DFT results

Formula  Space group  Method  mh* (harmonic average over directions) [mₑ]
B1 In1 N2  P-4m2, no. 115  DFT (PBEsol)  0.301